DFT results

When the reaction Si(SiH₃)Cl₂(g) → Si(SiH₃)Cl(g) + Cl(g) is calculated with ωB97M-V//ωB97X-D3(BJ) (remark: not checked against measurements), the bond dissociation energy D_0 is 3.48 eV.
We ran r2SCAN+rVV10 on a Pca2_1 HfO₂ (111) slab in vacuum (4 cation layers) (spontaneous polarization along c, positive termination gains 1 F⁻ and negative termination has 1 O swapped for F, both per 45 Å²) (remark: not checked against measurements; the k-mesh can miss a band edge) and found that its ionization energy I at the face with positive polarization charge is 7.62 eV, its E_vac − E_VBM at the negative polar surface is 7.03 eV, its electron affinity (EA) on the face with positive polarisation charge is 2.92 eV, its EA (negative polar face) is 2.34 eV and its calculated band gap (counting any surface states) is 4.69 eV.
When the etch step (*N)2(*NH)Si(CH3) + HF(g) + H2O(g) → (*N)2(*NH)SiF + CH4(g) + H2O(g) (HF replacing CH3, with H2O as the proton's relay) on β-Si3N4(0001) with 6.0 NH2 and 6.0 NH per nm² (1.50 nm² cell) is calculated with transition-state theory on RPBE//r2SCAN+rVV10 (remark: r2SCAN+rVV10 missed its lab check on barriers), the log10 of the rate constant in s⁻¹ for reaction from the adsorbed state at 25 °C is -20.4, the log10 of the rate constant in s⁻¹ for reaction from the adsorbed state at 250 °C is -6.3 and the log10 of the rate constant in s⁻¹ for reaction from the adsorbed state at 600 °C is 1.2.
When breakdown of CCHCHC(C)CC already adsorbed on iridium (211) into CCHCHC(C)C* and adsorbed C is calculated with harmonic transition-state theory on r2SCAN+rVV10//rev-vdW-DF2 (remark: the same calculation in rev-vdW-DF2 missed its lab check on barriers), the log₁₀ of the forward rate constant kf (s⁻¹) at 200 °C is -6.0, the log₁₀ of the forward rate constant kf (s⁻¹) at 300 °C is -2.7, the log₁₀ of the forward rate constant kf (s⁻¹) at 400 °C is -0.4 and the log10 of the backward rate constant in site⁻¹ s⁻¹ at 300 °C and unit coverages is -6.2.
We ran ωB97M-V//ωB97X-D3(BJ) on the gas-phase dissociation TeH(OMe)⁻ → TeH + OCH3⁻ (remark: not checked against measurements) and found that its 0 K dissociation energy is 1.19 eV.
When AlH₂(hfac)* → AlH₂* + hfac* on the Rh(111) surface (hfac: hexafluoroacetylacetonate) is calculated with harmonic transition-state theory on RPBE//rev-vdW-DF2 (remark: a bond is so stretched that an adsorbate may be little more than its pieces; only an estimate, as no saddle converged), the log10 of the backward rate constant in site⁻¹ s⁻¹ at 300 °C and unit coverages is 7.8.
When gaseous Te(SiMe3)2 (name: bis(trimethylsilyl)tellurium) is calculated with PBE0-D3(BJ)//ωB97X-D3(BJ) (remark: not checked against measurements), the IP_vert is 7.57 eV and the adiabatic ionization energy (AIE) is 7.25 eV.
We ran HSE06 on r2SCAN geometries on an H atom (of a hydroxyl; nearest O at 0.962 and 2.29 Å; its O has Zn at 1.99 Å (which has 4 O), In at 2.32 Å (6 O)) at interstitial H (charge -1; as a hydroxyl; nearest metals Zn at 2.5 Å, Ga at 2.7 Å, Ga at 2.8 Å, Zn at 2.8 Å and In at 2.9 Å) in a-InGaZnO₄ (cooling rate 3 K/ps) (remark: such values missed their lab check, which had only other elements; a learned potential made the glass; metals trap two of the electrons, and in HSE06 such forms are almost never as stable as charge +1) and found that its ²H quadrupole coupling constant C_Q is 0.313 MHz and its EFG asymmetry parameter η is 0.01.
We ran LC-ωPBE-D3(BJ)/SMD//B3LYP-D4 on Si–O bond cleavage in Si(OH)₂F-OSiH₃ (SiO₂ cluster model) by two HF molecules in aqueous solution (1 M pre-complexed etchant, +3 explicit H2O, associative route, alternative to the lowest route found) (remark: this method missed its lab check) and found that its activation free energy at 25 °C (largest rise from the reactants or any earlier minimum) is 55.3 kJ mol⁻¹.
We ran transition-state theory on optB88-vdW//r2SCAN+rVV10 on Mo(CO)6 adsorbed on a full inhibitor layer of acetylacetone (enol) (bound by Hacac + OH* → C5H7O2* + H2O; 3.6 per nm²), less one molecule per cell, on amorphous Al2O3 with 7.2 OH per nm² (1.11 nm² cell, gas at 10 Pa) (remark: not checked against measurements; one patch of a glass that a learned potential made; the slab has a lower form; with estimated vibrations) and found that its log10(equilibrium coverage) of the molecularly adsorbed species at 250 °C, as a fraction of sites and with reactions neglected is -7.1.
When the reaction O-H* + HfCl4 → O-HfCl3* + HCl at a full inhibitor layer of (dimethylamino)trimethylsilane (bound by SiMe3(NMe2) + H* → SiC3H9* + C2H7N; 3.4 per nm²), less one molecule per cell, on amorphous TiO₂ film surface with an areal OH density of 4.1/nm² (slab cell with a surface area of 1.46 nm²) is calculated with r2SCAN+rVV10 (remark: not checked against measurements; one patch of a glass that a learned potential made), the apparent activation energy relative to the separated reactants is -0.87 eV, the activation barrier from the adsorbed state is 0.95 eV, the change in transition-state energy due to the inhibitor (inhibited − uninhibited, most favorable site on each) is 0.60 eV, the reaction energy from the separated reactants to the adsorbed products is -1.06 eV and the ΔE, separated reactants → separated products is -0.79 eV.
When CH₃CH₂C(O)CCCHCHC* → CH₃CH₂C(C)O* + CCHCHC* on Mo(321) is calculated with harmonic transition-state theory on RPBE//rev-vdW-DF2, the log₁₀ of the forward rate constant kf (s⁻¹) at 200 °C is 2.2, the log₁₀ of the forward rate constant kf (s⁻¹) at 300 °C is 4.1, the log₁₀ of the forward rate constant kf (s⁻¹) at 400 °C is 5.5 and the log10 of the backward rate constant in site⁻¹ s⁻¹ at 300 °C and unit coverages is -1.6.
We ran HSE06 ΔSCF on r2SCAN geometries on Ge incorporated on the Y sublattice in cubic Y₂O₃ (#206) (charge +1, on the Y site with 6 O at 2.25 to 2.33 Å, atom: Y with 6 O at 2.21 to 2.54 Å, 4.0 Å from the defect) (remark: such values missed their lab check, which had only other elements) and found that its Y 3d BE shift referenced to the same crystallographic site in the pristine host is 0.59 eV and its Y 3d BE shift referenced to the mean over Y sites in the pristine host is 0.56 eV.
When the gas-phase dissociative electron attachment e⁻ + GeEtCl2 → GeEtCl⁻ + Cl is calculated with r2SCAN-D4//ωB97X-D3(BJ) (remark: not checked against measurements), the thermochemical threshold Eth(0 K) is 1.72 eV.
We ran optB88-vdW//rev-vdW-DF2 on the surface reaction CH₃C(C)O_ads → CH₂C(C)O_ads + H_ads on single-crystal Ru(101̄5) (remark: the same calculation in rev-vdW-DF2 missed its lab check) and found that its intrinsic activation energy of the surface step, from the adsorbed reactant is 0.41 eV.
When an In atom (bonded to 6 O; 3.56 Å from the defect) at an O vacancy (charge +2; the missing O was bonded to 3 In; nearest metals In at 2.1 Å, In at 2.1 Å, In at 2.3 Å, In at 3.5 Å and In at 3.6 Å) in In₂O₃ with an amorphous structure is calculated with HSE06 on r2SCAN geometries (remark: such values missed their lab check, which had only other elements; a learned potential made the glass; includes a lasting rearrangement of the glass), the indium-115 quadrupolar coupling C_Q is -148 MHz.
When ZnCl₂ on the (111) surface of copper is calculated with rev-vdW-DF2 (remark: this method missed its lab check; some starts fell apart, so it may be short-lived), the energy of adsorption (negative = exothermic) is -1.26 eV and the energy of formation from Zn(s), HCl(g) and H₂(g) is -2.06 eV.
We ran LDA on r2SCAN+rVV10 geometries on a short-circuited Pt(111)/wurtzite Al₀.₆₇Sc₀.₃₃N(0001)/Pt(111) capacitor (single-domain film of 10 cation layers, minority cations ordered in zigzag chains, sharp interfaces, fcc Pt electrodes strained to the film lattice) (remark: the same calculation in r2SCAN+rVV10 missed its lab check; includes any change in the interface's bonding) and found that its ferroelectric modulation of the electron barrier height (polarisation away from minus towards the electrode) is -0.28 eV.
When gaseous Al(OH2) (name: aquaaluminium) is calculated with CCSD(T)//ωB97X-D3(BJ) (remark: not checked against measurements), the vertical detachment energy of the rearranged negative ion is 1.37 eV.
When gaseous tBuBr⁺ (doublet, in loosely held pieces, cation of: tert-butyl bromide) is calculated with ωB97X-D3(BJ), the energy of zero-point vibrations is 3.212 eV.
We ran ωB97M-V/C-PCM//B3LYP-D4 with no outer waters on the complexation reaction [TiF₃(OH)(H₂O)₂] + HF ⇌ [TiF₄(H₂O)₂] + H₂O in aqueous medium (remark: not checked against measurements, and ωB97M-V/SMD's mean absolute error on binding constants is 8.1 log units) and found that its log10 equilibrium constant (25 °C) is 6.5.
We ran HSE06-D3(BJ)//r2SCAN+rVV10 on NH3 adsorbed on a full inhibitor layer of (dimethylamino)trimethylsilane (bound by SiMe3(NMe2) + H* → SiC3H9* + C2H7N; 2.8 per nm²) on amorphous SiO2 with 4.1 OH per nm² (1.45 nm² cell) (remark: r2SCAN+rVV10 missed its lab check on layers' densities and losses; one patch of a glass that a learned potential made; the slab has a lower form) and found that its molecular ΔE_ads (negative for binding) is -0.33 eV.
When an O atom (of a hydroxyl; neighbours Ga at 2.01 Å (which has 5 O), Ga at 2.07 Å (5 O); H at 0.974 Å; 0.97 Å from the defect) at interstitial H (charge +1; as a hydroxyl; nearest metals Ga at 2.5 Å, Ga at 2.6 Å, Ga at 2.6 Å, Ga at 3.2 Å and Ga at 3.3 Å) in amorphous Ga2O3 (1 eV broadening, energy scale calibrated to ZnO's measured peak) is calculated with r2SCAN with half a core hole (remark: not checked against measurements; a learned potential made the glass), the O K-edge XAS peak cross-section (1st of 4 peaks) is 1.16 Mb, the cross section at the 2nd of 4 maxima in the O K-edge NEXAFS is 1.17 Mb, the σ_peak (O K-edge XAS, peak 3 of 4) is 0.66 Mb and the photoabsorption cross-section σ at O K-edge peak 4 of 4 is 0.51 Mb.
We ran r2SCAN+rVV10 on zinc-blende-type AlN alloyed with Sc at a cation fraction of 50% (fully relaxed, single Al₂₄Sc₂₄N₄₈ SQS) (remark: not checked against measurements) and found that its energy relative to the wurtzite phase is 151.9 meV per formula unit.